First-principles data

Crystal & Space group & System & Method & Remark & Result \\
\hline
Mg$_{3}$TiNi$_{2}$ & Fd-3m & r2SCAN-relaxed structure & LAK + Boltzmann transport with a constant relaxation time & the same calculation in r2SCAN missed its lab check on Hall coefficients for a constant mean free path & weak-field ordinary Hall coefficient at 295 K 3.55 ×10⁻¹⁰ m³/C \\
LuNi$_{2}$Al$_{3}$ & P6/mmm & r2SCAN-relaxed structure & r2SCAN + SOC + Boltzmann transport with a constant mean free path & the same calculation in r2SCAN missed its lab check; the mean Hall coefficient's sign depends on the scattering that is assumed & 295 K ordinary Hall coeff. (low field, B along a, − for electrons, + for holes) 0.836 ×10⁻¹⁰ m³/C; low-field ordinary Hall coefficient R$_{H}$ at 295 K for B ∥ c -9.11 ×10⁻¹⁰ m³/C; directional mean of the ordinary Hall coefficient for ω$_{cτ}$ ≪ 1 at 295 K (R$_{H}$ < 0 for electrons) -2.48 ×10⁻¹⁰ m³/C \\
L21 YPd$_{2}$In & - & r2SCAN-relaxed structure & r2SCAN + SOC + Boltzmann transport with a constant mean free path & the same calculation in r2SCAN missed its lab check; the lattice has imaginary phonons at 295 K in one or more functionals; the mean Hall coefficient's sign depends on the scattering that is assumed & weak-field ordinary Hall coefficient at 295 K 0.926 ×10⁻¹⁰ m³/C \\
ScPtP & Pnma & DFT-r2SCAN optimised structure, b$_{0}$ < a$_{0}$ < c$_{0}$ & r2SCAN + Boltzmann transport with a constant relaxation time & this method missed its lab check on Hall coefficients for a constant mean free path; its Fermi surface is small, so slight doping could change this greatly & 295 K ordinary Hall coeff. (low field, B along a, − for electrons, + for holes) 48.4 ×10⁻¹⁰ m³/C; 295 K ordinary Hall coeff. (low field, B along b, − for electrons, + for holes) 19.6 ×10⁻¹⁰ m³/C; low-field ordinary Hall coefficient R$_{H}$ at 295 K for B ∥ c -65.7 ×10⁻¹⁰ m³/C; directional mean of the ordinary Hall coefficient for ω$_{cτ}$ ≪ 1 at 295 K (R$_{H}$ < 0 for electrons) 0.808 ×10⁻¹⁰ m³/C \\